ordered In0.75Al0.25P (space group I-42m, No. 121) by r2SCAN => ρ 4.23 g/cm3, decomposition energy ΔEd (compound minus competing phases) 3 meV atom⁻¹, crystal binding energy relative to isolated atoms 3.51 eV per atom
CeNiTeO6 (space group P42nm, No. 102) by r2SCAN+U => bulk modulus B 155 GPa
DyCo2Ge2 (space group I4/mmm) by PBEsol => shear modulus of elasticity 79 GPa, Young's modulus 200 GPa
YMoO3 (space group Pnma, No. 62) by a symmetry test for piezoelectricity => largest ratio of the squared effective piezoelectric coefficient e31,f to the absolute permittivity 0.0 GPa, piezoelectric d coefficient for hydrostatic loading 0.0 pC/N, highest piezoelectric charge constant in shear 0.0 pC/N, maximum thickness-shear electromechanical coupling coefficient k² 0.0 %